Calculated properties

Within optB88-vdW, elpasolite CLYC (Fm-3m, #225) is found to have a formation energy per atom of -2.5 eV per atom.

Within DFT (LDA), Na2ScPS4 (P2/m, #10) is found to have a formation energy per atom of -1.2 eV per atom.

SrCuSi (I41md, #109) was studied in PET-MAD-S 1.6 (machine-learned potential), where its formation energy per atom equals -0.4 eV per atom.

Within DFT-PBEsol, InAlTe3 (R3c, #161) is found to have a formation energy per atom of -0.3 eV per atom.

Within DFT (LDA), GaSnO2 (R-3m) is found to have a formation energy per atom of -1.7 eV per atom.

AgCu5 (P4/mmm, #123) was studied in r2SCAN+SOC, where its formation energy per atom equals 0.1 eV per atom.

HgMg3SeTe3 (P3m1, #156) was studied in DFT-HSE06, where its formation energy per atom equals -0.9 eV per atom.

Sc2CS (I-42d, #122) was studied in DFT-PBEsol, where its formation energy per atom equals -1.0 eV per atom.